Calculated properties

We ran r2SCAN on Y6MgZn (I4/mmm, no. 139) and found that its net spin moment is 0.00 Bohr magnetons per atom.
When CdPtRh2O6 (Cmmm, no. 65) is calculated with r2SCAN, the net spin moment is 0.15 Bohr magnetons per atom.
We ran r2SCAN+U on Fe2SiO4 (Pnma) and found that its net spin moment is 0.00 Bohr magnetons per atom.
When Ni3Pd3S8 (R-3m, no. 166) is calculated with r2SCAN, the net spin moment is 0.04 Bohr magnetons per atom.
We ran r2SCAN+rVV10 on BiIrF8 (P21/m) and found that its net spin moment is 0.00 Bohr magnetons per atom.
When Sr2BiOsO6 (C2/m, no. 12) is calculated with r2SCAN, the net spin moment is 0.00 Bohr magnetons per atom.
We ran r2SCAN on NiAsSe (P21/c) and found that its net spin moment is 0.06 Bohr magnetons per atom.
When La2In2Ge (Cmcm, no. 63) is calculated with r2SCAN, the net spin moment is 0.08 Bohr magnetons per atom.
When NaBa3NpO6 (R-3c) is calculated with r2SCAN, the net spin moment is 0.18 Bohr magnetons per atom.
When CrHPO3·2H2O (P212121) is calculated with r2SCAN+U, the net spin moment is 0.00 Bohr magnetons per atom.
We ran r2SCAN+U on CsCaPuF6 (Imma, no. 74) and found that its net spin moment is 0.56 Bohr magnetons per atom.
When Sr7CaCo2Fe6O24 (Amm2, no. 38) is calculated with r2SCAN+U, the net spin moment is 0.75 Bohr magnetons per atom.
We ran r2SCAN+rVV10 on RbAgTcCl6 (P-31c, no. 163) and found that its net spin moment is 0.00 Bohr magnetons per atom.
We ran r2SCAN+U on CsRb2U2O7 (Cmcm, no. 63) and found that its net spin moment is 0.08 Bohr magnetons per atom.
When Ba8Y4CuW3O24 (I4/mmm, no. 139) is calculated with r2SCAN, the net spin moment is 0.00 Bohr magnetons per atom.
When Co(OH)Cl (P6_3mc, no. 186) is calculated with r2SCAN+U+rVV10, the net spin moment is 0.00 Bohr magnetons per atom.
When Cr2Ni6Pd (C2/m) is calculated with r2SCAN, the net spin moment is 0.00 Bohr magnetons per atom.
We ran r2SCAN on Co4NiIr4 (I4/mmm, no. 139) and found that its net spin moment is 0.00 Bohr magnetons per atom.
We ran r2SCAN+U on K2Fe(SO4)F3 (Pbcn, no. 60) and found that its net spin moment is 0.00 Bohr magnetons per atom.
When KCuGaF6 (P2_1/c, no. 14) is calculated with r2SCAN, the net spin moment is 0.00 Bohr magnetons per atom.
We ran r2SCAN on CuRuO4 (Pnc2, no. 30) and found that its net spin moment is 0.00 Bohr magnetons per atom.
When La6NiTe2 (P-62m, no. 189) is calculated with r2SCAN+rVV10, the net spin moment is 0.07 Bohr magnetons per atom.
When Ag2CuP4O12 (C2/c, no. 15) is calculated with r2SCAN+U, the net spin moment is 0.05 Bohr magnetons per atom.
We ran r2SCAN on VRu3Ga2 (P4/mmm) and found that its net spin moment is 0.00 Bohr magnetons per atom.
We ran r2SCAN+rVV10 on Cs2LaCeS4 (P2/m, no. 10) and found that its net spin moment is 0.12 Bohr magnetons per atom.
When EuAg2Te2 (P-3m1, no. 164) is calculated with r2SCAN+rVV10, the net spin moment is 1.40 Bohr magnetons per atom.
When MnCo2Al4 (R-3m, no. 166) is calculated with r2SCAN, the net spin moment is 0.00 Bohr magnetons per atom.
When SrCuIrO5 (C2/c, no. 15) is calculated with r2SCAN, the net spin moment is 0.00 Bohr magnetons per atom.
We ran r2SCAN+rVV10 on SrCa2ZnN (P4/mmm, no. 123) and found that its net spin moment is 0.00 Bohr magnetons per atom.
We ran r2SCAN on CeIrSi2 (Cmcm) and found that its net spin moment is 0.00 Bohr magnetons per atom.
When ZrWMn (Imma, no. 74) is calculated with r2SCAN, the net spin moment is 0.00 Bohr magnetons per atom.
We ran r2SCAN on MgCrAu14 (P4/mmm, no. 123) and found that its net spin moment is 0.27 Bohr magnetons per atom.